Computed values

Interstitial H (charge 0; as H on metal; nearest metals Zn at 1.7 Å, Zn at 1.8 Å, Ga at 2.6 Å, Ga at 3.3 Å and Zn at 3.3 Å) in amorphous InGaZnO4 of low density (5.53 g/cm³) was studied in HSE06 on r²SCAN geometries (remark: not checked against measurements; a learned potential made the glass; this form is never the stable one in HSE06), where its standard deviation of the whole ESR pattern from In, Ga and H hyperfine splittings equals 14.9 mT, its standard deviation of the whole ESR pattern from In, Ga and H hyperfine splittings (without the nucleus that adds most) equals 9.1 mT and its participation ratio of the spin (as a share of a cell of about 170 atoms) equals 0.026.